{"compound": "Lu2Te3", "space_group": "R-3", "system": "(11-20) slab, 11.0 Å thin film", "method": "PET-OMAD-S (machine-learned potential)", "surface energy per unit area [J m-2]": 0.46}
{"compound": "GdNbO4", "space_group": "I41/a", "system": "(101) slab, 9.4 Å thin film", "method": "PET-OMat-S (machine-learned potential)", "surface energy per unit area [J m-2]": 0.93}
{"compound": "Ge3Se2Sn2Te3", "space_group": "R3m", "system": "(11-20) slab, 8.3 Å thin film", "method": "MACE-MPA-0 (machine-learned potential)", "surface energy per unit area [J m-2]": 0.19}
{"compound": "Pt4V", "space_group": "I4/m", "system": "(100) slab, 9.2 Å thin film", "method": "PET-OMat-S (machine-learned potential)", "surface energy per unit area [J m-2]": 2.23}
{"compound": "Rb2CoO3", "space_group": "Cmce", "system": "(001) surface, 13.0 Å film", "method": "PBEsol", "remark": "not the ground state", "surface energy per unit area [J m-2]": 0.24}
{"compound": "Y2CuAl3", "space_group": "P63/mmc", "system": "(10-10) surface, 4.8 Å film", "method": "r2SCAN", "surface energy per unit area [J m-2]": 1.25}
{"compound": "Cu3Pd4Sn2", "space_group": "C2/m", "system": "(001) slab, 15.9 Å thin film", "method": "r2SCAN", "surface energy per unit area [J m-2]": 1.55}
{"compound": "AlTi3", "space_group": "Pmmn", "system": "(100) slab, 9.2 Å thin film", "method": "PBEsol", "surface energy per unit area [J m-2]": 2.06}
{"compound": "Y5Pd4Ga", "space_group": "P4/mmm", "system": "(110) surface, 7.4 Å film", "method": "PBEsol", "surface energy per unit area [J m-2]": 1.20}
{"compound": "CuV3", "space_group": "Cmmm", "system": "(010) slab, 5.8 Å thin film", "method": "HSE06", "remark": "doubtful: it includes the strain energy of another functional's geometry", "surface energy per unit area [J m-2]": 2.47}
{"compound": "SeSiY2", "space_group": "I41/amd", "system": "(110) slab, 8.1 Å thin film", "method": "r2SCAN+SOC", "remark": "doubtful: it includes the strain energy of another functional's geometry", "surface energy per unit area [J m-2]": 1.35}
{"compound": "NpPd2Si2", "space_group": "I4/mmm", "system": "(100) slab, 6.0 Å thin film", "method": "r2SCAN", "remark": "not the ground state", "surface energy per unit area [J m-2]": 1.52}
{"compound": "GePd3", "space_group": "Pnma", "system": "(010) slab, 11.6 Å thin film", "method": "PBEsol", "surface energy per unit area [J m-2]": 1.86}
{"compound": "GeNi2Y", "space_group": "P63/mmc", "system": "(10-10) slab, 3.5 Å thin film", "method": "HSE06", "remark": "doubtful: it includes the strain energy of another functional's geometry", "surface energy per unit area [J m-2]": 1.92}
{"compound": "MgPt5Pd2", "space_group": "I4/mmm", "system": "(100) surface, 3.9 Å film", "method": "HSE12", "remark": "doubtful: it includes the strain energy of another functional's geometry", "surface energy per unit area [J m-2]": 1.94}
{"compound": "ordered Cs0.2Rb0.8I", "space_group": "R-3m", "system": "(11-20) slab, 10.4 Å thin film", "method": "PET-OMat-S (machine-learned potential)", "surface energy per unit area [J m-2]": 0.14}